Calculated properties

When C2 La1 Nb1 (R-3m, #166) is calculated with PBEsol, the density is 7.455 g/cm³, the mean distance to the nearest neighbour is 2.347 Å, the lattice constant a is 3.324 Å, the lattice constant c is 17.87 Å and the mean distance from the La site to its 6 nearest neighbours is 2.629 Å.